Calculated properties

TaIn2AsO8 in Cmmm
functional: HISS
lowest optical phonon at the zone centre (negative if imaginary): -40.12 cm⁻¹

PdNiTi2La in I4mm
functional: HSE06 hybrid DFT
lowest optical phonon at the zone centre (negative if imaginary): 97.55 cm⁻¹

BaSiSe3 in C2/m
functional: r2SCAN meta-GGA
lowest optical phonon at the zone centre (negative if imaginary): 33.83 cm⁻¹
mean electronic relative permittivity: 5.341
long-wavelength refractive index (mean over directions): 2.311

AcAgPH in P4/nmm, strained +2.4% in shear between [100] and [001]
functional: r2SCAN meta-GGA
lowest optical phonon at the zone centre (negative if imaginary): 62.25 cm⁻¹

YFClI in R3m
functional: rVV10
lowest optical phonon at the zone centre (negative if imaginary): 84.80 cm⁻¹

CaAg3Si2 in P6/mmm
functional: DFT (PBEsol)
lowest optical phonon at the zone centre (negative if imaginary): 53.85 cm⁻¹

PdTiGe in P63/mmc
functional: PET-OMAD-S (machine-learned potential)
lowest optical phonon at the zone centre (negative if imaginary): 80.99 cm⁻¹

Mg2C3 in C2/m, +3.6% uniaxial deformation along [001]
functional: r2SCAN meta-GGA
lowest optical phonon at the zone centre (negative if imaginary): 231.3 cm⁻¹

PdPtBa4 in C2/m
functional: PET-OMat-S (machine-learned potential)
lowest optical phonon at the zone centre (negative if imaginary): 37.70 cm⁻¹

rhombohedral Al4C3 in R-3m
functional: r2SCAN meta-GGA
lowest optical phonon at the zone centre (negative if imaginary): 180.3 cm⁻¹
mean lattice thermal conductivity at 300 K: 28.44 W/(m K)
lattice thermal conductivity across the c axis at 300 K: 28.93 W/(m K)
lattice thermal conductivity along the c axis at 300 K: 27.45 W/(m K)
mean lattice thermal conductivity at 300 K with a single isotope of each element: 28.49 W/(m K)

GeSbO2I in I4mm
functional: DFT (PBEsol)
lowest optical phonon at the zone centre (negative if imaginary): -52.29 cm⁻¹
mean electronic relative permittivity: 9.252
long-wavelength refractive index (mean over directions): 3.042

TlPbI3 in I4/mcm
functional: PET-OMat-S (machine-learned potential)
lowest optical phonon at the zone centre (negative if imaginary): -32.26 cm⁻¹

layered perovskite MgRb2F4, +3% uniaxial deformation along [100]
functional: DFT (PBEsol)
lowest optical phonon at the zone centre (negative if imaginary): 77.60 cm⁻¹

Os2SrO6 in P-31m
functional: rev-vdW-DF2
lowest optical phonon at the zone centre (negative if imaginary): 100.4 cm⁻¹

GaY in Cmcm
functional: r2SCAN+SOC
lowest optical phonon at the zone centre (negative if imaginary): 100.7 cm⁻¹

CrAg2O2 in P-3m1
functional: DFT (PBEsol)
lowest optical phonon at the zone centre (negative if imaginary): 50.94 cm⁻¹